First-principles data

r²SCAN predicts that Na$_{2}$BeSiS$_{4}$ in I$\bar{4}$, #82 has an electron DOS mass m$_{de}$ of 0.68 m_e, an electron effective density of states (Nc) at 300 K of 1.4e+19 per cm³, a ΔE to next CB of 0.30 eV, a hole effective mass m$_{p}$* of 1.1 m_e, a m$_{h}$* (DOS) of 1.3 m_e and a valence band effective density of states N$_{v}$ at 300 K of 3.6e+19 per cm³.
r2SCAN+U+rVV10 gives KTl$_{2}$MnBr$_{6}$ in P$\bar{1}$, #2 an electron DOS mass m$_{de}$ of 2.3 m_e, an electron effective density of states (Nc) at 300 K of 8.5e+19 per cm³, an energy offset of the next same-spin conduction band of 3.56 eV, a ΔE from CBM to opposite-spin CBM of 2.86 eV, a hole effective mass m$_{p}$* of 2.5 m_e and a m$_{h}$* (DOS) of 2.2 m_e.